DFT results

H/Si0.5Ge0.5(100)-(2×1) with two H per dimer, one on each atom, surface Si atom (bonded to H, Si and Ge, and to O of the adsorbate; level with the adsorbate-free surface's top heavy atom) beside reacted tBuOH (split into C4H9O (on Si) and H (on Ge)), coverage 0.82 per nm²
functional: r2SCAN+rVV10
remark: one random arrangement of the alloy; other products may be lower
bond length Si-H: 1.50 Å
bond length Si-Si: 2.36 Å
bond length Si-Ge: 2.40 Å
bond length Si-O (to the adsorbate): 1.64 Å

bare β-Si3N4(0001), surface Si atom (bonded to H and 3 N; 0.2 Å below the adsorbate-free surface's top heavy atom) beside reacted SiH2(NHtBu)2 (split into C8H19N2Si (on N and Si), H (on Si) and 2 × H (on N)), coverage 0.67 per nm²
functional: r2SCAN+rVV10
remark: the surface is metastable, as it has a lower form; other products may be lower
bond length Si-H: 1.46 Å
shortest bond length Si-N: 1.69 Å
longest bond length Si-N: 1.77 Å

clean GaN(10-10), Si atom (in C6H16NSi; bonded to 2 H and N, and to N of the surface) of reacted SiH3(NiPr2) (split into C6H16NSi (on Ga and N) and H (on Ga)), coverage 1.01 per nm²
functional: r2SCAN+rVV10
remark: other products may be lower
bond length Si-H: 1.47 Å
bond length Si-N: 1.84 Å
bond length Si-N (to the surface): 1.73 Å
height above the adsorbate-free surface's top heavy atom: 1.7 Å